First-principles data

DD-RSH-CAM predicts that C at the Mg position in rutile magnesium fluoride (P4_2/mnm) has a nearest-neighbor C-F distance (charge state -4) of 1.88 Å and a carbon displacement from the lattice site in the -4 charge state of 1.91 Å.